Computed values

At the rev-vdW-DF2 level, the band of the rock of NH2 bonded to Ge (one mode per cell) at the reacting site after the step NH3(g) → NH2* + H* (at neighbouring atoms of two dimers in one row (bare Ge and bare Ge)) on pristine Si(001)(2×1) (2.4 nm² cell) (remark: the product may have lower forms) shows a wave number (harmonic) of 862 cm⁻¹. According to rev-vdW-DF2, the band of the O-H stretch of weakly hydrogen-bonded OH bonded to Si (the higher in wavenumber of 2 such; one mode per cell) at the reacting site before the step O-HfI3* + H2S → O-HfI2(SH)* + HI (earlier: HfI4 binds at O-H and loses I as HI) on OH-terminated α-cristobalite SiO2(101) with 4.9 single Si-OH groups per nm² (1.6 nm² cell) (remark: such values missed their lab check in r2SCAN+rVV10) has a wave number (harmonic) of 3645 cm⁻¹. According to r2SCAN+rVV10, the band of the O-H stretch of hydrogen-bonded OH bonded to two Hf (one mode per cell) at the reacting site before the step O-H* + AlEt3 → O-AlEt2* + C2H6 on hydroxylated monoclinic HfO2(-111), with 2.3 terminal OH and 2.3 bridging OH per nm² (1.3 nm² cell) (remark: such values missed their lab check in r2SCAN+rVV10) has a wave number (harmonic) of 3115 cm⁻¹ and a harmonic wavenumber ν̃ of the deuterated analogue (D instead of H) of 2273 cm⁻¹. According to RPBE at r2SCAN's lattice, N_O in hexagonal La2O3 in P-3m1, trigonal (charge +4, at a 4-fold site of O, C1 but nearly Cs symmetry, local vibrational mode: the 3rd highest of 3, mostly of atoms other than the defect's N) (remark: its lab check passed, but had no case like this) has a wave number within the harmonic approximation of 629 cm⁻¹. According to r2SCAN+rVV10, the band of the Si-N stretch of NH2 bonded to Si (2 modes per cell) at the reacting site before the step N-H* + SiMe2(NMe2)2 → N-SiMe2(NMe2)* + HNMe2 on β-Si3N4(0001) with NH2 and NH coverages of 6.0 and 6.0 nm⁻² (1.5 nm² cell) (remark: such values missed their lab check in r2SCAN+rVV10) has an intensity-weighted centroid of the harmonic frequencies of 837 cm⁻¹ and a harmonic wavenumber ν̃ of the deuterated analogue (D instead of H) of 795 cm⁻¹. According to r2SCAN+rVV10, the band of the symmetric C-H stretch of CH3 bonded to Pt (2 modes per cell) at the reacting site after the step Pt(MeCp)Me3 → Pt(MeCp)Me2* + Me* on pristine Ir(111) slab (1.0 nm² cell) (remark: such values missed their lab check in r2SCAN+rVV10; other bonds also changed, which the equation doesn't show; the product may have lower forms) has an intensity-weighted centroid of the harmonic frequencies of 2995 cm⁻¹, an anharmonic wavenumber ν̃_anh (Morse approximation) of 2863 cm⁻¹ and a harmonic wavenumber ν̃ of the deuterated analogue (D instead of H) of 2140 cm⁻¹. At the r2SCAN+rVV10 level, the band of the bend of OH bonded to Ga and In (the lower in wavenumber of 2 such; one mode per cell) at the reacting site after the step O-H* + TiCl4 → O-TiCl3* + HCl on amorphous InGaZnO4 with 6.9 OH/nm² (1.2 nm² cell) (remark: such values missed their lab check in r2SCAN+rVV10; one small patch, and a learned potential made the glass; the product may have lower forms) shows a wave number (harmonic) of 588 cm⁻¹ and a harmonic wavenumber ν̃ of the deuterated analogue (D instead of H) of 432 cm⁻¹. At the r2SCAN+rVV10 level, the band of the umbrella of CH3 bonded to three Rh (one mode per cell) at the reacting site after the step InMe3 → InMe2* + Me* on pristine Rh(111) slab (1.0 nm² cell) (remark: such values missed their lab check in r2SCAN+rVV10; the product may have lower forms) shows a wave number (harmonic) of 1186 cm⁻¹ and a harmonic wavenumber ν̃ of the deuterated analogue (D instead of H) of 888 cm⁻¹.